Computed values

In experiments on unstrained CuCl (F-43m), the band gap is 3.3 eV (approximate). When CuCl (F-43m) (on the lattice of CuBr) is calculated with PBEsol0, the calculated energy band gap is 2.17 eV.

We ran PBE+rVV10L on VWSi (F-43m) and found that its calculated energy band gap is 0.00 eV.

We ran HSE06 on YGaN₂ (P-4m2) (at 5 GPa) and found that its calculated energy band gap is 1.58 eV.

We ran HSE06@PBE on Ga₂AlP₂Sb (I-4m2) and found that its calculated energy band gap is 1.25 eV.

When unstrained BaS (NaCl structure, Fm-3m) is measured, the band gap is 3.81 eV (2 K, indirect, X-Gamma). When B1 BaS (-2% equibiaxial strain in (001)) is calculated with GW (G0W0@PBE), the calculated energy band gap is 3.39 eV.

Measurements on SnO2 (P42/mnm) find a band gap of 3.6 eV (n-type). When rutile SnO₂ (P4₂/mnm) (under biaxial strain of -2.4% in the (001) plane, other dimensions fixed) is calculated with HSE06@PBE, the calculated energy band gap is 3.23 eV.

In the lab, unstrained MgO (magnesia, Fm-3m) shows a band gap of 7.8 eV. When MgO (shear strain of +6.75% between the [001] and [110] directions) is calculated with r²SCAN+rVV10, the calculated energy band gap is 5.44 eV.

In the lab, SiC (phase not stated) shows a band gap of 3.26 eV. When SiC (P3m1) is calculated with HSE06, the calculated energy band gap is 1.53 eV.